Simulation summary

formula & symmetry & case & method & remark & result & experiment \\
\hline
CoCrO3 & R-3, No. 148 & temperature: 300 & DFT-r2SCAN & without scattering by spins & phonon thermal conductivity κph in the direction where it is highest, from the Boltzmann equation with r2SCAN at room temperature 66.35 W/mK; κL (avg., isotopically pure, 300 K, r2SCAN-BTE) 60.01 W/mK; aa component of the lattice thermal conductivity tensor at room temperature (BTE with r2SCAN force constants) 56.02 W/mK; κph(300 K) parallel to b from the Peierls–Boltzmann equation at the r²SCAN level 56.02 W/mK; lattice thermal conductivity κL in the c direction at room temperature from the phonon BTE with the r2SCAN functional 66.35 W/mK & - \\
InGaTe2 & R3m, No. 160 & temperature: 300 & r2SCAN+rVV10 & - & phonon thermal conductivity κph in the direction where it is highest, from the Boltzmann equation with r2SCAN at room temperature 10.19 W/mK; κL (avg., isotopically pure, 300 K, r2SCAN-BTE) 7.38 W/mK; 4-phonon to total scattering rate ratio for heat-carrying modes (phonon BTE, r2SCAN, 300 K) 14.3 %; thermal-conductivity-weighted median phonon mean free path at room temperature from r2SCAN BTE calculations 76.6 nm; aa component of the lattice thermal conductivity tensor at room temperature (BTE with r2SCAN force constants) 10.19 W/mK; κph(300 K) parallel to b from the Peierls–Boltzmann equation at the r²SCAN level 10.19 W/mK & - \\
Mg5Al6O14 & P-1, No. 2 & temperature: 300 & DFT-r2SCAN & - & phonon thermal conductivity κph in the direction where it is highest, from the Boltzmann equation with r2SCAN at room temperature 12.88 W/mK; κL (avg., isotopically pure, 300 K, r2SCAN-BTE) 11.82 W/mK; 4-phonon to total scattering rate ratio for heat-carrying modes (phonon BTE, r2SCAN, 300 K) 3.9 %; thermal-conductivity-weighted median phonon mean free path at room temperature from r2SCAN BTE calculations 56.2 nm; aa component of the lattice thermal conductivity tensor at room temperature (BTE with r2SCAN force constants) 11.22 W/mK; κph(300 K) parallel to b from the Peierls–Boltzmann equation at the r²SCAN level 12.83 W/mK & - \\
palladium diselenide & C2/c, No. 15 & - & DFT-r2SCAN & - & phonon thermal conductivity κph in the direction where it is highest, from the Boltzmann equation with r2SCAN at room temperature 11.47 W/mK & - \\
CaPt3O6 & Immm, No. 71 & - & DFT-r2SCAN & - & phonon thermal conductivity κph in the direction where it is highest, from the Boltzmann equation with r2SCAN at room temperature 12.49 W/mK; r2SCAN lattice thermal conductivity to linear CTE ratio κL/α at room temperature 1.48 MW/m & - \\
NaGa3SnP4 & P3m1, No. 156 & temperature: 300 & r2SCAN+rVV10 & - & phonon thermal conductivity κph in the direction where it is highest, from the Boltzmann equation with r2SCAN at room temperature 12.17 W/mK; κL (avg., isotopically pure, 300 K, r2SCAN-BTE) 9.18 W/mK; 4-phonon to total scattering rate ratio for heat-carrying modes (phonon BTE, r2SCAN, 300 K) 14.3 %; thermal-conductivity-weighted median phonon mean free path at room temperature from r2SCAN BTE calculations 40.1 nm; aa component of the lattice thermal conductivity tensor at room temperature (BTE with r2SCAN force constants) 12.17 W/mK; κph(300 K) parallel to b from the Peierls–Boltzmann equation at the r²SCAN level 12.17 W/mK & - \\
Dy3O4F & R-3m, No. 166 & temperature: 300 & DFT-r2SCAN & - & phonon thermal conductivity κph in the direction where it is highest, from the Boltzmann equation with r2SCAN at room temperature 4.02 W/mK; κL (avg., isotopically pure, 300 K, r2SCAN-BTE) 3.61 W/mK; 4-phonon to total scattering rate ratio for heat-carrying modes (phonon BTE, r2SCAN, 300 K) 15.9 %; thermal-conductivity-weighted median phonon mean free path at room temperature from r2SCAN BTE calculations 10.8 nm; aa component of the lattice thermal conductivity tensor at room temperature (BTE with r2SCAN force constants) 4.02 W/mK; κph(300 K) parallel to b from the Peierls–Boltzmann equation at the r²SCAN level 4.02 W/mK & - \\
Lu6WO12 & R-3, No. 148 & - & DFT-r2SCAN & - & phonon thermal conductivity κph in the direction where it is highest, from the Boltzmann equation with r2SCAN at room temperature 4.86 W/mK & - \\
MgGa2GeN4 & I-42m & - & DFT-r2SCAN & - & phonon thermal conductivity κph in the direction where it is highest, from the Boltzmann equation with r2SCAN at room temperature 91.73 W/mK & - \\
BeGa2O4 & I-42d & temperature: 300 & DFT-r2SCAN & - & phonon thermal conductivity κph in the direction where it is highest, from the Boltzmann equation with r2SCAN at room temperature 25.59 W/mK; κL (avg., isotopically pure, 300 K, r2SCAN-BTE) 24.96 W/mK; 4-phonon to total scattering rate ratio for heat-carrying modes (phonon BTE, r2SCAN, 300 K) 3.2 %; thermal-conductivity-weighted median phonon mean free path at room temperature from r2SCAN BTE calculations 91.5 nm; aa component of the lattice thermal conductivity tensor at room temperature (BTE with r2SCAN force constants) 23.98 W/mK; κph(300 K) parallel to b from the Peierls–Boltzmann equation at the r²SCAN level 23.98 W/mK & - \\
Nb3Sb2Te5 & I-43m, No. 217 & temperature: 300 & r2SCAN+rVV10 & - & phonon thermal conductivity κph in the direction where it is highest, from the Boltzmann equation with r2SCAN at room temperature 10.66 W/mK; κL (avg., isotopically pure, 300 K, r2SCAN-BTE) 11.29 W/mK; 4-phonon to total scattering rate ratio for heat-carrying modes (phonon BTE, r2SCAN, 300 K) 1.5 %; thermal-conductivity-weighted median phonon mean free path at room temperature from r2SCAN BTE calculations 128.7 nm; aa component of the lattice thermal conductivity tensor at room temperature (BTE with r2SCAN force constants) 10.66 W/mK; κph(300 K) parallel to b from the Peierls–Boltzmann equation at the r²SCAN level 10.66 W/mK & - \\
CeCmO4 & P4/mmm, No. 123 & temperature: 300 & DFT-r2SCAN & without scattering by spins & phonon thermal conductivity κph in the direction where it is highest, from the Boltzmann equation with r2SCAN at room temperature 11.73 W/mK; κL (avg., isotopically pure, 300 K, r2SCAN-BTE) 11.55 W/mK; aa component of the lattice thermal conductivity tensor at room temperature (BTE with r2SCAN force constants) 11.73 W/mK; κph(300 K) parallel to b from the Peierls–Boltzmann equation at the r²SCAN level 11.73 W/mK; lattice thermal conductivity κL in the c direction at room temperature from the phonon BTE with the r2SCAN functional 11.16 W/mK & - \\
wurtzite ZnO & P63mc & - & DFT-r2SCAN & - & phonon thermal conductivity κph in the direction where it is highest, from the Boltzmann equation with r2SCAN at room temperature 53.28 W/mK & - \\
beryllium silicon nitride & P41212, No. 92 & - & DFT-r2SCAN & - & phonon thermal conductivity κph in the direction where it is highest, from the Boltzmann equation with r2SCAN at room temperature 146.16 W/mK & - \\
InAl2Sb3 & Cc, No. 9 & - & r2SCAN+rVV10 & - & phonon thermal conductivity κph in the direction where it is highest, from the Boltzmann equation with r2SCAN at room temperature 17.08 W/mK & - \\
BeGaBO4 & I-4, No. 82 & - & DFT-r2SCAN & - & phonon thermal conductivity κph in the direction where it is highest, from the Boltzmann equation with r2SCAN at room temperature 72.80 W/mK; r2SCAN lattice thermal conductivity to linear CTE ratio κL/α at room temperature 16.47 MW/m & - \\
LaGa(BO3)2 & R-3 & temperature: 300 & DFT-r2SCAN & - & phonon thermal conductivity κph in the direction where it is highest, from the Boltzmann equation with r2SCAN at room temperature 4.39 W/mK; κL (avg., isotopically pure, 300 K, r2SCAN-BTE) 4.10 W/mK; 4-phonon to total scattering rate ratio for heat-carrying modes (phonon BTE, r2SCAN, 300 K) 9.7 %; thermal-conductivity-weighted median phonon mean free path at room temperature from r2SCAN BTE calculations 13.2 nm; aa component of the lattice thermal conductivity tensor at room temperature (BTE with r2SCAN force constants) 4.39 W/mK; κph(300 K) parallel to b from the Peierls–Boltzmann equation at the r²SCAN level 4.39 W/mK & - \\
OsAsS & Pbca & - & r2SCAN+rVV10 & - & phonon thermal conductivity κph in the direction where it is highest, from the Boltzmann equation with r2SCAN at room temperature 31.93 W/mK & - \\
behierite (tantalum borate) & - & temperature: 300, grain: 1000 & DFT-r2SCAN & - & phonon thermal conductivity κph in the direction where it is highest, from the Boltzmann equation with r2SCAN at room temperature 52.11 W/mK; κL (avg., isotopically pure, 300 K, r2SCAN-BTE) 46.30 W/mK; 4-phonon to total scattering rate ratio for heat-carrying modes (phonon BTE, r2SCAN, 300 K) 2.2 %; thermal-conductivity-weighted median phonon mean free path at room temperature from r2SCAN BTE calculations 188.1 nm; aa component of the lattice thermal conductivity tensor at room temperature (BTE with r2SCAN force constants) 43.16 W/mK; κph(300 K) parallel to b from the Peierls–Boltzmann equation at the r²SCAN level 43.16 W/mK & - \\
Hg2AsP3 & Pc & temperature: 300 & r2SCAN+rVV10 & - & phonon thermal conductivity κph in the direction where it is highest, from the Boltzmann equation with r2SCAN at room temperature 1.45 W/mK; κL (avg., isotopically pure, 300 K, r2SCAN-BTE) 1.23 W/mK; 4-phonon to total scattering rate ratio for heat-carrying modes (phonon BTE, r2SCAN, 300 K) 20.8 %; thermal-conductivity-weighted median phonon mean free path at room temperature from r2SCAN BTE calculations 80.7 nm; aa component of the lattice thermal conductivity tensor at room temperature (BTE with r2SCAN force constants) 1.43 W/mK; κph(300 K) parallel to b from the Peierls–Boltzmann equation at the r²SCAN level 0.98 W/mK & - \\
2H-copper aluminum oxide & P63/mmc, No. 194 & temperature: 300, grain: 20 & DFT-r2SCAN & - & phonon thermal conductivity κph in the direction where it is highest, from the Boltzmann equation with r2SCAN at room temperature 78.87 W/mK; κL (avg., isotopically pure, 300 K, r2SCAN-BTE) 64.14 W/mK; 4-phonon to total scattering rate ratio for heat-carrying modes (phonon BTE, r2SCAN, 300 K) 7.9 %; thermal-conductivity-weighted median phonon mean free path at room temperature from r2SCAN BTE calculations 74.2 nm; aa component of the lattice thermal conductivity tensor at room temperature (BTE with r2SCAN force constants) 55.28 W/mK; κph(300 K) parallel to b from the Peierls–Boltzmann equation at the r²SCAN level 55.28 W/mK & CuAlO2 (delafossite, R-3m): thermal conductivity 3.5 W/(m K) (298 K) \\
Be2B2O5 & C2, No. 5 & temperature: 300 & DFT-r2SCAN & - & phonon thermal conductivity κph in the direction where it is highest, from the Boltzmann equation with r2SCAN at room temperature 76.23 W/mK; κL (avg., isotopically pure, 300 K, r2SCAN-BTE) 60.60 W/mK; 4-phonon to total scattering rate ratio for heat-carrying modes (phonon BTE, r2SCAN, 300 K) 3.0 %; thermal-conductivity-weighted median phonon mean free path at room temperature from r2SCAN BTE calculations 75.8 nm; aa component of the lattice thermal conductivity tensor at room temperature (BTE with r2SCAN force constants) 62.98 W/mK; κph(300 K) parallel to b from the Peierls–Boltzmann equation at the r²SCAN level 57.05 W/mK & - \\
Zn2SiAs2Se & I-4m2, No. 119 & temperature: 300 & DFT-r2SCAN & - & phonon thermal conductivity κph in the direction where it is highest, from the Boltzmann equation with r2SCAN at room temperature 19.61 W/mK; κL (avg., isotopically pure, 300 K, r2SCAN-BTE) 17.88 W/mK; 4-phonon to total scattering rate ratio for heat-carrying modes (phonon BTE, r2SCAN, 300 K) 11.7 %; thermal-conductivity-weighted median phonon mean free path at room temperature from r2SCAN BTE calculations 149.9 nm; aa component of the lattice thermal conductivity tensor at room temperature (BTE with r2SCAN force constants) 19.61 W/mK; κph(300 K) parallel to b from the Peierls–Boltzmann equation at the r²SCAN level 19.61 W/mK & - \\
ZnGa2SnP4 & Pc, No. 7 & - & r2SCAN+rVV10 & - & phonon thermal conductivity κph in the direction where it is highest, from the Boltzmann equation with r2SCAN at room temperature 51.07 W/mK & - \\
BaZr2CoNiBiSb2 & P3m1, No. 156 & temperature: 300 & DFT-r2SCAN & - & phonon thermal conductivity κph in the direction where it is highest, from the Boltzmann equation with r2SCAN at room temperature 5.29 W/mK; κL (avg., isotopically pure, 300 K, r2SCAN-BTE) 4.74 W/mK; 4-phonon to total scattering rate ratio for heat-carrying modes (phonon BTE, r2SCAN, 300 K) 4.0 %; thermal-conductivity-weighted median phonon mean free path at room temperature from r2SCAN BTE calculations 35.3 nm; aa component of the lattice thermal conductivity tensor at room temperature (BTE with r2SCAN force constants) 5.29 W/mK; κph(300 K) parallel to b from the Peierls–Boltzmann equation at the r²SCAN level 5.29 W/mK & - \\
WRe2Te4 & P-1, No. 2 & temperature: 300 & r2SCAN+rVV10 & - & phonon thermal conductivity κph in the direction where it is highest, from the Boltzmann equation with r2SCAN at room temperature 6.77 W/mK; κL (avg., isotopically pure, 300 K, r2SCAN-BTE) 6.51 W/mK; 4-phonon to total scattering rate ratio for heat-carrying modes (phonon BTE, r2SCAN, 300 K) 1.6 %; thermal-conductivity-weighted median phonon mean free path at room temperature from r2SCAN BTE calculations 136.4 nm; aa component of the lattice thermal conductivity tensor at room temperature (BTE with r2SCAN force constants) 6.50 W/mK; κph(300 K) parallel to b from the Peierls–Boltzmann equation at the r²SCAN level 6.51 W/mK & - \\
ZnBeTe2 & I-42d & temperature: 300 & DFT-r2SCAN & - & phonon thermal conductivity κph in the direction where it is highest, from the Boltzmann equation with r2SCAN at room temperature 16.31 W/mK; κL (avg., isotopically pure, 300 K, r2SCAN-BTE) 16.89 W/mK; 4-phonon to total scattering rate ratio for heat-carrying modes (phonon BTE, r2SCAN, 300 K) 9.2 %; thermal-conductivity-weighted median phonon mean free path at room temperature from r2SCAN BTE calculations 184.1 nm; aa component of the lattice thermal conductivity tensor at room temperature (BTE with r2SCAN force constants) 16.31 W/mK; κph(300 K) parallel to b from the Peierls–Boltzmann equation at the r²SCAN level 16.31 W/mK & - \\
platinum(IV) sulfate & C2/m, No. 12 & - & r2SCAN+rVV10 & - & phonon thermal conductivity κph in the direction where it is highest, from the Boltzmann equation with r2SCAN at room temperature 13.28 W/mK & - \\
Rb2CdZn2GeTe6 & P212121, No. 19 & - & DFT-r2SCAN & - & phonon thermal conductivity κph in the direction where it is highest, from the Boltzmann equation with r2SCAN at room temperature 0.68 W/mK & - \\
BeSc2Se4 & Pnma, No. 62 & temperature: 300 & DFT-r2SCAN & - & phonon thermal conductivity κph in the direction where it is highest, from the Boltzmann equation with r2SCAN at room temperature 5.91 W/mK; κL (avg., isotopically pure, 300 K, r2SCAN-BTE) 5.21 W/mK; 4-phonon to total scattering rate ratio for heat-carrying modes (phonon BTE, r2SCAN, 300 K) 5.5 %; thermal-conductivity-weighted median phonon mean free path at room temperature from r2SCAN BTE calculations 65.5 nm; aa component of the lattice thermal conductivity tensor at room temperature (BTE with r2SCAN force constants) 4.19 W/mK; κph(300 K) parallel to b from the Peierls–Boltzmann equation at the r²SCAN level 5.14 W/mK & - \\
AlSiAs & Pmn21 & temperature: 300 & DFT-r2SCAN & - & phonon thermal conductivity κph in the direction where it is highest, from the Boltzmann equation with r2SCAN at room temperature 57.48 W/mK; κL (avg., isotopically pure, 300 K, r2SCAN-BTE) 41.81 W/mK; 4-phonon to total scattering rate ratio for heat-carrying modes (phonon BTE, r2SCAN, 300 K) 9.0 %; thermal-conductivity-weighted median phonon mean free path at room temperature from r2SCAN BTE calculations 420.8 nm; aa component of the lattice thermal conductivity tensor at room temperature (BTE with r2SCAN force constants) 57.48 W/mK; κph(300 K) parallel to b from the Peierls–Boltzmann equation at the r²SCAN level 28.42 W/mK & - \\
Pd3TeO6 & C2/m, No. 12 & temperature: 300 & DFT-r2SCAN & - & phonon thermal conductivity κph in the direction where it is highest, from the Boltzmann equation with r2SCAN at room temperature 22.28 W/mK; κL (avg., isotopically pure, 300 K, r2SCAN-BTE) 19.45 W/mK; 4-phonon to total scattering rate ratio for heat-carrying modes (phonon BTE, r2SCAN, 300 K) 7.3 %; thermal-conductivity-weighted median phonon mean free path at room temperature from r2SCAN BTE calculations 47.2 nm; aa component of the lattice thermal conductivity tensor at room temperature (BTE with r2SCAN force constants) 17.70 W/mK; κph(300 K) parallel to b from the Peierls–Boltzmann equation at the r²SCAN level 22.28 W/mK & - \\